Simulation summary

r2SCAN meta-GGA gives the (10-1) surface of Cs2CdTiMo4O16 (P-1) (remark: perhaps lowered by a distortion) a surface energy γ of 0.31 J/m2.
r2SCAN meta-GGA gives a (001)-oriented Ruddlesden-Popper Ba2SnO4 surface a surface energy γ of 0.55 J/m2.
r2SCAN+rVV10 gives a (210) slab of (BF3)(PF3) (P2_13, #198) a surface energy γ of 0.03 J/m2.
r2SCAN+rVV10 predicts that a (11-20)-oriented NF3 surface (P6_3mc, #186) has a surface energy γ of 0.08 J/m2.
r2SCAN+rVV10 gives the (0001) surface of Ba2SnSbO6 (R3m) a surface energy γ of 0.68 J/m2.
r2SCAN+rVV10 gives a (11-1)-oriented Ba2Sr2AsPH2 surface (P2_1, #4) a surface energy γ of 0.59 J/m2.
r2SCAN meta-GGA gives a (102)-oriented Ir2Pt6BeSi3 surface (P-4m2, #115) a surface energy γ of 1.97 J/m2.
DFT (PBEsol) predicts that a (111)-oriented Os4AlSi3 surface (P4/mmm, #123) has a surface energy γ of 2.43 J/m2.
r2SCAN meta-GGA gives a (101)-oriented SrLaRu2O6 surface (Pmn2_1, #31) a surface energy γ of 1.43 J/m2.
r2SCAN meta-GGA gives a (103)-oriented La9BiP6S2 surface (P2/m, #10) a surface energy γ of 0.64 J/m2.
r2SCAN+rVV10 predicts that a (021)-oriented KSr2Bi surface (Cmcm, #63) has a surface energy γ of 0.41 J/m2.
r2SCAN meta-GGA predicts that the (100) surface of half-Heusler YNiBi (F-43m) (no spin) (remark: may be polar) has a surface energy γ of 1.21 J/m2.
r2SCAN+rVV10 predicts that a (10-16)-oriented NiPtS2Br2 surface (P-3m1, #164) has a surface energy γ of 0.54 J/m2.
r2SCAN meta-GGA gives a (120)-oriented YAlO3 perovskite surface a surface energy γ of 1.82 J/m2.
r2SCAN meta-GGA predicts that a (210)-oriented ZrSn2Se4 surface (Pbam, #55) has a surface energy γ of 0.08 J/m2.
r2SCAN meta-GGA predicts that a (0001)-oriented RbKAs surface (R-3m, #166) has a surface energy γ of 0.16 J/m2.
r2SCAN+rVV10 predicts that a (104)-oriented Rb2NaCaBiSe surface (P4/nmm, #129) has a surface energy γ of 0.40 J/m2.
r2SCAN meta-GGA predicts that a (101)-oriented Co7Ni8Ga surface (I4/mmm, #139) has a surface energy γ of 2.38 J/m2.
r2SCAN+U gives a (110) slab of beta-CrO(OH) (Pmn2_1, #31) a surface energy γ of 1.33 J/m2.
r2SCAN meta-GGA gives a (102)-oriented MgGa2SnN4 surface (I-42m, #121) a surface energy γ of 1.88 J/m2.
r2SCAN meta-GGA predicts that a (11-22)-oriented YGeAsO6 surface (P312, #149) has a surface energy γ of 1.25 J/m2.
r2SCAN meta-GGA predicts that a (11-1)-oriented BaCa6Pd3O12 surface (C2, #5) has a surface energy γ of 0.87 J/m2.
r2SCAN meta-GGA gives the (110) surface of Zr3CuAu5 (I4mm) a surface energy γ of 1.24 J/m2.
r2SCAN meta-GGA predicts that a (011)-oriented CoAs surface (Pnma, #62) has a surface energy γ of 1.03 J/m2.
r2SCAN meta-GGA gives the (010) surface of HfSn2O6 (Pnnm) a surface energy γ of 1.47 J/m2.
r2SCAN+rVV10 gives a (10-1)-oriented C6Cl6 surface (P2_1/c, #14) a surface energy γ of 0.12 J/m2.
r2SCAN meta-GGA gives a (11-23)-oriented Na3BaCa3 surface (P-6m2, #187) a surface energy γ of 0.38 J/m2.
r2SCAN meta-GGA gives the (211) surface of Ra2HfTiO6 (Fm-3m) a surface energy γ of 1.05 J/m2.
r2SCAN meta-GGA predicts that the (101) surface of Sr2TeF2 (I4/mmm) (remark: perhaps lowered by a distortion) has a surface energy γ of 0.60 J/m2.
r2SCAN meta-GGA gives the (100) surface of Co3Si2P4 (P21/c) a surface energy γ of 1.42 J/m2.
r2SCAN meta-GGA predicts that the (331) surface of WBe2 (Fd-3m) has a surface energy γ of 3.72 J/m2.
r2SCAN meta-GGA gives a (301)-oriented Ca2BAsN4 surface (I-4, #82) (another termination) (remark: may be polar) a surface energy γ of 1.21 J/m2.